Computed values

[r2SCAN+rVV10] NF3 over a complete fcc-hollow H adlayer on Ru(0001), adsorbed without dissociation, 0.99/nm²: minimum nonbonded F(ads)···Ru(surf) distance = 3.64 angstrom, largest-magnitude change in F-N bond length on adsorption (signed) = 0.002 angstrom